First-principles data

At the r2SCAN+rVV10 level, the etch step *GaCl2 + Cl2(g) → *GaCl2-Cl + Cl (on 1 As), where Cl is shared with Ga (Cl2 splitting its Cl-Cl bond; once the site has reacted with 2 Cl2) on GaAs(110) (clean surface) (1.35 nm² supercell) (remark: the molecule first splits at other atoms; the saddle covers only a later part of the step) shows a Ga-Cl distance at the transition state (a bond that the reaction forms) of 2.87 Å and a scissile Cl–Cl bond length in the transition-state geometry of 3.64 angstrom.